First-principles data

optB88-vdW//r2SCAN+rVV10 gives the reaction F* + HfCl4 → Cl* + HfFCl3 at a full inhibitor layer of aniline (bound by aniline → aniline*; 3.3 per nm²) on amorphous HfO2 slab terminated by 6.7 F per nm² (surface cell area 1.19 nm²) (remark: not checked against measurements; one patch of a glass that a learned potential made; the slab has a lower form) an energy of the adsorbed products relative to the separated reactants of -0.67 eV and an overall reaction energy, separated reactants to separated products of 0.00 eV.